bare (111)-oriented aluminum surface, ordered monolayer of C6H6O (R-OH → RO* + ½ H2, R = phenyl), grafting density 3.63 molecules/nm², 1 per simulation cell by rev-vdW-DF2 (remark: this kind of calculation missed its lab check; such tilts were far too large) => tail tilt angle θ from the surface normal 46 degrees